Calculated properties

compound, method, remark, energy of adsorption from the free atom (negative for stable adsorption) [eV]
a single Mo adatom on one layer of pseudomorphic Pd on W(110), GGA-PBEsol, the same calculation in r2SCAN+rVV10 missed its lab check on metal adatoms; functionals disagree on its spin; the added element's arrangement is assumed, -3.365
"Mo/Rh(111) (single Mo adatom, 0.25 ML C)", r²SCAN+rVV10, this method missed its lab check on metal adatoms; the slab's magnetism may be an artefact; the added element's arrangement is assumed, -6.424
a single Cu adatom on Cu(100) with Zr in a quarter of its top layer, r²SCAN+rVV10, "this method missed its lab check on metal adatoms; the adatom is metastable, as it's lower once it enters or rearranges the surface; the adatom is partly embedded, or the surface buckles under it; the added element's arrangement is assumed", -3.991
single adsorbed iridium atom on (110)-oriented tantalum strained 1.5% in biaxial tension, r²SCAN+rVV10, this method missed its lab check on metal adatoms, -8.441
lone Rh adatom on a coherently strained 2 ML Rh overlayer on Ru(0001), RPBE, the same calculation in r2SCAN+rVV10 missed its lab check on metal adatoms; the program warned about an electronic state; functionals disagree on its spin; the added element's arrangement is assumed, -3.893
"single Cu adatom on TiN(111), with a full layer of O in the places of the next N, and H on one O in three", r²SCAN+rVV10, "this method missed its lab check on metal adatoms; the adatom is only metastable, as it can react with the surface; an idealized termination", -1.219
a single Ru adatom on Mo(110) with Ru in a quarter of its top layer, GGA-PBEsol, the same calculation in r2SCAN+rVV10 missed its lab check on metal adatoms; the added element's arrangement is assumed, -7.210
"a single Al adatom on bare Si(100), with buckled dimers (p(2×2))", r²SCAN+rVV10, this method missed its lab check on metal adatoms; may depend on the cell and k-mesh, -3.210